adsorbate-free Ru (0001) facet, surface Ru atom (bonded to H and 9 Ru; level with the adsorbate-free surface's top heavy atom) beside intact adsorbed Hf(OiPr)4, coverage = 0.63/nm2 | r2SCAN+rVV10 | ruthenium–hydrogen bond length 2.06 angstrom | d_min(Ru–Ru) 2.55 angstrom | largest bond length d(Ru–Ru) 2.73 angstrom